{"formula": "Ba2LaCu5S6", "sg": "C2/m", "case": "N substituting for S (3-fold site), 1 in 12", "xc": "r2SCAN+D3(BJ)", "substitution energy [eV]": 3.15}
{"formula": "PtSn4-type IrSn4", "xc": "vdW-DF-cx", "remark": "doubtful", "density of states within about 0.2 eV of the Fermi level [states/eV per atom]": 0.387}
{"formula": "gallium selenide (GaSe)", "case": "chlorine incorporated on the selenium sublattice (Cl_Se) in a sheet, site fraction 1/18", "xc": "r²SCAN", "lattice constant a [Å]": 3.806, "height between the outermost atoms [Å]": 4.762, "mean distance from the doped site to its 3 nearest neighbours [Å]": 2.553, "change in area per atom [%]": 1.398}
{"formula": "SrRhO6At", "sg": "P312", "case": "neutral At interstitial, 27-atom cell, from the pure elements", "xc": "LAK", "remark": "doubtful: it includes the strain energy of another functional's geometry", "formation energy [eV]": 4.69}
{"formula": "Zr3Mn3Ir3SiGe2", "sg": "Imm2, no. 44", "xc": "HSE06", "mean distance from Si to its 8 nearest neighbours [Å]": 2.642}
{"formula": "BaScAuSe3(010) surface", "sg": "P21/m, no. 11", "case": "6.1 Å thick", "xc": "r2SCAN+SOC", "ionization potential [eV]": 4.58}
{"formula": "Ruddlesden-Popper K3Ni2F7", "case": "strontium incorporated on the potassium sublattice (Sr_K) (9-fold site), site fraction 1/6", "xc": "r²SCAN", "remark": "not the ground state", "lattice constant a [Å]": 4.058, "lattice constant c [Å]": 20.76, "mean distance from the doped site to its 9 nearest neighbours [Å]": 2.674, "change in volume per atom [%]": 1.338}
{"formula": "CdHgZn3Te5", "sg": "R3m", "case": "(11-20) surface, 6.6 Å film", "xc": "PBEsol", "calculated band gap [eV]": 1.42}
{"formula": "SrCu2O3", "sg": "Cmmm, no. 65", "case": "calcium incorporated on the copper sublattice (Ca_Cu), site fraction 1/12", "xc": "PBEsol", "density of states within about 0.4 eV of the Fermi level [states/eV per atom]": 0.307}
{"formula": "FeNi4Zn3", "sg": "P4/mmm, no. 123", "xc": "HSE06", "remark": "doubtful: it relaxed to a cell whose proportions differ from the given one's by over 8%", "density of states within about 0.4 eV of the Fermi level [states/eV per atom]": 0.244, "spin polarisation near the Fermi level [%]": -6.29, "largest spin moment on one atom [μB]": 3.490}
{"formula": "Hf4NbS10", "sg": "C2/m", "xc": "r2SCAN+D3(BJ)-ATM", "density of states within about 0.4 eV of the Fermi level [states/eV per atom]": 0.267}
{"formula": "Sc5Ru4Ga", "sg": "P4/mmm, no. 123", "case": "neutral missing ruthenium atom (V_Ru) (site 2 of 2), 40-site supercell", "xc": "r²SCAN", "mean outward shift of the defect site's first shell of neighbours [Å]": 0.018, "largest shift of a host atom [Å]": 0.061}